Compound & Symmetry & System & Method & Result \\
\hline
Sc2InN3 & P-3m1 & -1% biaxial strain in the (10-10) plane & DFT (LDA) & calculated smallest valence-to-conduction band gap at the same k-point 1.316 eV \\
PbGeCSi & P3m1 & -1.2% biaxial strain in the (0001) plane & DFT-PBEsol & lattice strain perpendicular to the (0001) planes 0.520 % \\